First-principles data

Task: estimate the DFT-HSE06 result for Pd₅In₂ (space group Cccm).
Answer: density of states within about 0.4 eV of the Fermi level 0.234 states/eV per atom

Q: What does DFT-PBEsol give for Nb₃VCr₂Co₂ (space group Cmmm)?
A: The density of states within about 0.4 eV of the Fermi level is 0.963 states/eV per atom, the shear modulus (Hill average) is 55.00 GPa, the Young's modulus (Hill average) is 152.6 GPa, the highest zone-centre vibration of the computed cell is 304.6 cm⁻¹, the energy relative to the I4mm order is -31.30 meV/atom and the Poisson's ratio (Hill average) is 0.387.

Task: estimate the AM05 result for La₃Pt₃Bi₄ (space group I4̄3d).
Answer: density of states within about 0.4 eV of the Fermi level 0.814 states/eV per atom

Q: What does r2SCAN+rVV10 give for Sn₅Si₂C₇ (space group R3m)?
A: The density of states within about 0.4 eV of the Fermi level is 0.233 states/eV per atom.

Q: What does DFT-r2SCAN give for Pd₈Sn₃Pb (space group Pm) (-3% strain along the [100] axis, no transverse cell relaxation)?
A: The density of states within about 0.4 eV of the Fermi level is 0.348 states/eV per atom.

Task: estimate the DFT-r2SCAN result for Ca2ZrPt7P3 (space group I-4m2).
Answer: density of states within about 0.4 eV of the Fermi level 0.324 states/eV per atom

Task: estimate the DFT-PBEsol result for Ti₆W₅Al (space group Immm) (+3% strain along the [100] axis, no transverse cell relaxation).
Answer: density of states within about 0.4 eV of the Fermi level 1.115 states/eV per atom, energy relative to the unstrained cell 10.02 meV/atom and uniaxial stress, positive in tension 7.526 GPa

Q: What does DFT (LDA) give for W (space group I4/mmm)?
A: The density of states within about 0.4 eV of the Fermi level is 0.784 states/eV per atom.

Q: What does SOGGA give for Au7Cu2In2 (space group Immm)?
A: The density of states within about 0.4 eV of the Fermi level is 0.321 states/eV per atom.

Q: What does DFT-PBEsol give for Ag₄CuAuBi₂Te₈ (space group I4̄m2) (constrained to the Ag₄CuAuV₂Te₈ lattice)?
A: The density of states within about 0.4 eV of the Fermi level is 0.611 states/eV per atom.

Q: What does DFT-PBEsol give for Ge₅Si₄C₃ (space group Pm) (strained +3.6% in shear between [001] and [010])?
A: The density of states within about 0.4 eV of the Fermi level is 0.117 states/eV per atom, the energy relative to the unstrained cell is 4.225 meV/atom and the shear stress is 2.295 GPa.

Task: estimate the OFR2 result for Pt₂NiZn (space group I4/mmm) (NM calculation) (remark: doubtful: the average over energy may be far from the value at the Fermi level itself, and can even change the other way).
Answer: density of states within about 0.4 eV of the Fermi level 1.184 states/eV per atom

Task: estimate the MS0 result for Mo₂WPt₆Cu₃ (space group Cmmm).
Answer: density of states within about 0.4 eV of the Fermi level 0.514 states/eV per atom

Task: estimate the DFT-PBEsol result for ordered IrRh₂Al₁.₅Ga₁.₅ (space group Pmmm) (remark: doubtful: the average over energy may be far from the value at the Fermi level itself, and can even change the other way).
Answer: density of states within about 0.4 eV of the Fermi level 0.374 states/eV per atom

Q: What does DFT-r2SCAN give for In₆AlP₃As₄ (space group R3m) (at 2 GPa)?
A: The density of states within about 0.4 eV of the Fermi level is 0.393 states/eV per atom.

Task: estimate the vdW-DF result for NbVN₂ (space group Pmm2).
Answer: density of states within about 0.4 eV of the Fermi level 0.210 states/eV per atom and energy relative to the Imm2 order 17.80 meV/atom

Q: What does AM05 give for ordered Mg₆ZnIn₁.₅Ga₀.₅ (space group P6̄) (+3% biaxial (101̄0) strain at constant perpendicular cell length)?
A: The density of states within about 0.4 eV of the Fermi level is 0.412 states/eV per atom.

Q: What does DFT-PBEsol give for TaTiV₂Pd₁₂ (space group I4/mmm)?
A: The density of states within about 0.4 eV of the Fermi level is 0.740 states/eV per atom and the largest spin moment on one atom is 1.667 μB.

Q: What does DFT-PBEsol give for Al₉Y₃N₂ (space group P3̄m1)?
A: The density of states within about 0.4 eV of the Fermi level is 0.459 states/eV per atom.

Task: estimate the rMS-RPBEl result for TaNbAsO₇F (space group Amm2).
Answer: density of states within about 0.4 eV of the Fermi level 0.178 states/eV per atom

Task: estimate the DFT-HSE06 result for TiVRh (space group P2/c) (+1.5% biaxial strain parallel to (001)).
Answer: density of states within about 0.4 eV of the Fermi level 0.621 states/eV per atom, energy relative to the unstrained cell 5.623 meV/atom and mean in-plane stress, positive in tension 4.220 GPa

Task: estimate the MS2 result for BaCrV₂O₈ (space group P3̄m1) (constrained to the BaMoV₂O₈ lattice).
Answer: density of states within about 0.4 eV of the Fermi level 0.235 states/eV per atom, spin polarisation near the Fermi level 98.29 % and largest spin moment on one atom 1.932 μB

Task: estimate the DFT-r2SCAN result for Sc4AsTeSe3 (space group P-1) (P-1 order with 39% unlike pairs).
Answer: density of states within about 0.4 eV of the Fermi level 0.348 states/eV per atom and energy relative to the Cm order -10.36 meV/atom

Task: estimate the r2SCAN+rVV10 result for ScTi₂B₆ (space group P6/mmm) (constrained to the ScV₂B₆ lattice).
Answer: density of states within about 0.4 eV of the Fermi level 0.176 states/eV per atom